DFT results

cubic Cs3TeO4F in P-43m, no. 215 by SevenNet-l3i5+D3(BJ) (machine-learned potential) -> polycrystalline longitudinal elastic wave velocity v_l 2.930 km s⁻¹, shear sound speed (polycrystalline) 1.474 km s⁻¹, Debye temperature from elastic constants 165.0 K
monoclinic Sr2ZnGe3 in Cm, no. 8 by PBEsol -> polycrystalline longitudinal elastic wave velocity v_l 3.909 km s⁻¹, shear sound speed (polycrystalline) 2.260 km s⁻¹, Debye temperature from elastic constants 262.6 K
TiHfTaGe6 in P2 by PBEsol -> polycrystalline longitudinal elastic wave velocity v_l 5.419 km s⁻¹, shear sound speed (polycrystalline) 3.324 km s⁻¹, Debye temperature from elastic constants 432.3 K
Sc3HfZr2Ru6 in Immm by PBEsol -> polycrystalline longitudinal elastic wave velocity v_l 5.650 km s⁻¹, shear sound speed (polycrystalline) 3.024 km s⁻¹, Debye temperature from elastic constants 396.7 K
monoclinic Rb2Li2Cd2Se3S in C2, no. 5 by PBEsol -> polycrystalline longitudinal elastic wave velocity v_l 3.090 km s⁻¹, shear sound speed (polycrystalline) 1.716 km s⁻¹, Debye temperature from elastic constants 193.4 K
Hf2ZrTi6CN2 in Cm by PBEsol -> polycrystalline longitudinal elastic wave velocity v_l 6.039 km s⁻¹, shear sound speed (polycrystalline) 3.474 km s⁻¹, Debye temperature from elastic constants 468.1 K
cubic MgMnCr4Se8 in F-43m, no. 216 by MACE-MPA-0 (machine-learned potential) -> polycrystalline longitudinal elastic wave velocity v_l 4.290 km s⁻¹, shear sound speed (polycrystalline) 2.021 km s⁻¹, Debye temperature from elastic constants 241.3 K
cubic NiGaAl in F-43m, no. 216 by SevenNet-0 (machine-learned potential) -> polycrystalline longitudinal elastic wave velocity v_l 5.181 km s⁻¹, shear sound speed (polycrystalline) 2.267 km s⁻¹, Debye temperature from elastic constants 309.2 K
TiZrCrRu in P4mm by PBEsol -> polycrystalline longitudinal elastic wave velocity v_l 5.774 km s⁻¹, shear sound speed (polycrystalline) 3.044 km s⁻¹, Debye temperature from elastic constants 408.2 K
Ir3SnPb2 in R32 by PBEsol -> polycrystalline longitudinal elastic wave velocity v_l 3.838 km s⁻¹, shear sound speed (polycrystalline) 1.868 km s⁻¹, Debye temperature from elastic constants 229.4 K
cubic Ra2TlTaO6 in Fm-3m, no. 225 by PET-MAD-S 1.6 (machine-learned potential) -> polycrystalline longitudinal elastic wave velocity v_l 4.643 km s⁻¹, shear sound speed (polycrystalline) 2.659 km s⁻¹, Debye temperature from elastic constants 350.7 K
rhombohedral Ca3Zn3BiSb2H3 in R3, no. 146 by LDA -> polycrystalline longitudinal elastic wave velocity v_l 4.176 km s⁻¹, shear sound speed (polycrystalline) 2.438 km s⁻¹, Debye temperature from elastic constants 303.6 K
cubic Ca3PbF8 in Pm-3m, no. 221 by r2SCAN -> polycrystalline longitudinal elastic wave velocity v_l 5.457 km s⁻¹, shear sound speed (polycrystalline) 2.857 km s⁻¹, Debye temperature from elastic constants 390.6 K
cubic K2GeH6 in Fm-3m, no. 225 by MACE-MPA-0 (machine-learned potential) -> polycrystalline longitudinal elastic wave velocity v_l 3.319 km s⁻¹, shear sound speed (polycrystalline) 1.688 km s⁻¹, Debye temperature from elastic constants 231.0 K
Ta3NbGa4 in Cm by PBEsol -> polycrystalline longitudinal elastic wave velocity v_l 4.926 km s⁻¹, shear sound speed (polycrystalline) 2.591 km s⁻¹, Debye temperature from elastic constants 342.3 K
monoclinic ordered CdAs0.25P1.75 in P2, no. 3 by r2SCAN -> polycrystalline longitudinal elastic wave velocity v_l 4.451 km s⁻¹, shear sound speed (polycrystalline) 2.487 km s⁻¹, Debye temperature from elastic constants 290.8 K
orthorhombic SrLaPd4As4 in Cmmm, no. 65 by PBEsol -> polycrystalline longitudinal elastic wave velocity v_l 4.412 km s⁻¹, shear sound speed (polycrystalline) 2.209 km s⁻¹, Debye temperature from elastic constants 275.1 K
Ga4As2PSb in I-4 by PET-OMat-S (machine-learned potential) -> polycrystalline longitudinal elastic wave velocity v_l 4.698 km s⁻¹, shear sound speed (polycrystalline) 2.785 km s⁻¹, Debye temperature from elastic constants 316.3 K
orthorhombic Ti2HfCN2 in Imm2, no. 44 by PBEsol -> polycrystalline longitudinal elastic wave velocity v_l 7.890 km s⁻¹, shear sound speed (polycrystalline) 4.721 km s⁻¹, Debye temperature from elastic constants 714.9 K
RuGe in Pm-3m by PET-OMAD-S (machine-learned potential) -> polycrystalline longitudinal elastic wave velocity v_l 5.551 km s⁻¹, shear sound speed (polycrystalline) 2.811 km s⁻¹, Debye temperature from elastic constants 394.4 K
cubic ScTiMn4 in F-43m, no. 216 by PET-OMat-S (machine-learned potential) -> polycrystalline longitudinal elastic wave velocity v_l 5.603 km s⁻¹, shear sound speed (polycrystalline) 2.127 km s⁻¹, Debye temperature from elastic constants 303.6 K
Au4Ca4BiSb3 in P-43m by HSE06 -> polycrystalline longitudinal elastic wave velocity v_l 3.553 km s⁻¹, shear sound speed (polycrystalline) 1.948 km s⁻¹, Debye temperature from elastic constants 217.6 K
cubic Cs3SeO4H in P-43m, no. 215 by MACE-MPA-0 (machine-learned potential) -> polycrystalline longitudinal elastic wave velocity v_l 2.822 km s⁻¹, shear sound speed (polycrystalline) 1.530 km s⁻¹, Debye temperature from elastic constants 171.6 K
cubic ZrIn6 in Fm-3m, no. 225 by MACE-MPA-0 (machine-learned potential) -> polycrystalline longitudinal elastic wave velocity v_l 3.611 km s⁻¹, shear sound speed (polycrystalline) 1.941 km s⁻¹, Debye temperature from elastic constants 219.0 K
monoclinic SnSiGe4N8 in Pm, no. 6 by PET-OMAD-S+D3(BJ) (machine-learned potential) -> polycrystalline longitudinal elastic wave velocity v_l 6.697 km s⁻¹, shear sound speed (polycrystalline) 3.660 km s⁻¹, Debye temperature from elastic constants 526.4 K
monoclinic Pt2CoNiCu2Al4 in Cm, no. 8 by PBEsol -> polycrystalline longitudinal elastic wave velocity v_l 5.099 km s⁻¹, shear sound speed (polycrystalline) 2.437 km s⁻¹, Debye temperature from elastic constants 336.9 K
orthorhombic MoWRh4Cu2 in Cmmm, no. 65 by HSE06 -> polycrystalline longitudinal elastic wave velocity v_l 5.849 km s⁻¹, shear sound speed (polycrystalline) 3.030 km s⁻¹, Debye temperature from elastic constants 424.2 K
cubic ordered Ba0.25Ca0.75Se in Pm-3m, no. 221 by r2SCAN -> polycrystalline longitudinal elastic wave velocity v_l 4.654 km s⁻¹, shear sound speed (polycrystalline) 2.740 km s⁻¹, Debye temperature from elastic constants 293.1 K
CoNi3 in R-3m by PBEsol -> polycrystalline longitudinal elastic wave velocity v_l 6.458 km s⁻¹, shear sound speed (polycrystalline) 3.530 km s⁻¹, Debye temperature from elastic constants 537.4 K
orthorhombic Ca2RuNi2 in Immm, no. 71 by PBEsol -> polycrystalline longitudinal elastic wave velocity v_l 5.045 km s⁻¹, shear sound speed (polycrystalline) 2.739 km s⁻¹, Debye temperature from elastic constants 346.8 K
Hf3ZrGe4Sb4 in I4mm by PBEsol -> polycrystalline longitudinal elastic wave velocity v_l 4.766 km s⁻¹, shear sound speed (polycrystalline) 2.890 km s⁻¹, Debye temperature from elastic constants 348.6 K
monoclinic La2Zn2AlGa in Cm, no. 8 by PBEsol -> polycrystalline longitudinal elastic wave velocity v_l 4.271 km s⁻¹, shear sound speed (polycrystalline) 2.562 km s⁻¹, Debye temperature from elastic constants 301.9 K